Compound, Space group, System, Functional, Result
Ta3 W5, "Im-3m, #229", -, EAM (force field), lowest optical phonon frequency at Γ (imaginary shown as negative) 94.44 cm^-1
Bi1 I2 La1 O2, "P4mm, #99", -, r2SCAN+D3(BJ), lowest optical phonon frequency at Γ (imaginary shown as negative) 18.31 cm^-1
F6 In1 Na1 Sn1, "P312, #149", (0001)-plane biaxial strain: -0.5%, PBEsol, lowest optical phonon frequency at Γ (imaginary shown as negative) 51.16 cm^-1
Al4 Co3 Ir1, "P4/mmm, #123", -, HSE06, lowest optical phonon frequency at Γ (imaginary shown as negative) 107.9 cm^-1
F1 H2 Mg1 Rb1, "P4/mmm, #123", +1.5% strain applied along the [110] axis, r2SCAN, lowest optical phonon frequency at Γ (imaginary shown as negative) 153.8 cm^-1; average high-frequency dielectric constant 2.855; long-wavelength refractive index n∞ averaged over polarisation directions 1.690
C1 F2 N2 Sr2, "P-3m1, #164", -1% strain applied along the [1-100] axis, HISS, lowest optical phonon frequency at Γ (imaginary shown as negative) 74.26 cm^-1
ordered Mg₀.₅Hg₀.₅ThN₂, "Pmm2, #25", -, r2SCAN, lowest optical phonon frequency at Γ (imaginary shown as negative) 51.10 cm^-1
La3 P2 S1, "P-3m1, #164", -, HSE06, lowest optical phonon frequency at Γ (imaginary shown as negative) 81.50 cm^-1
ordered Ba₀.₅Ca₀.₅As, "P-6m2, #187", -, PET-OMat-S+D3(BJ) (machine-learned potential), lowest optical phonon frequency at Γ (imaginary shown as negative) 84.03 cm^-1
BaCdOTe, P63mc, -, PBEsol, lowest optical phonon frequency at Γ (imaginary shown as negative) 34.01 cm^-1; average high-frequency dielectric constant 6.255; isotropic average of the lattice thermal conductivity tensor at 300 K 2.295 W/m-K; κph(300 K) perpendicular to the c axis 2.823 W/m-K; κph ∥ c at 300 K 1.239 W/m-K; directionally averaged lattice thermal conductivity at 300 K without isotope scattering 2.312 W/m-K
rock-salt ScSe, Fm-3m, +1% biaxial strain in the (001) plane, HSE06, lowest optical phonon frequency at Γ (imaginary shown as negative) 231.3 cm^-1
In3Ga2B2P7, R3m, -, PBEsol, lowest optical phonon frequency at Γ (imaginary shown as negative) 37.44 cm^-1
TaNi5, P-62m, -, PBEsol, lowest optical phonon frequency at Γ (imaginary shown as negative) 142.9 cm^-1
C1 In2 O1, "P-4m2, #115", -, PBEsol, lowest optical phonon frequency at Γ (imaginary shown as negative) 118.5 cm^-1; κph(300 K) perpendicular to the c axis 46.59 W/m-K
ordered In₀.₅Ga₀.₂₅Al₀.₂₅P, "P3m1, #156", under 2 GPa, GFN1-xTB (tight binding), lowest optical phonon frequency at Γ (imaginary shown as negative) 37.73 cm^-1
Cu5 Rh1, "Cmmm, #65", -, HSE06, lowest optical phonon frequency at Γ (imaginary shown as negative) 141.3 cm^-1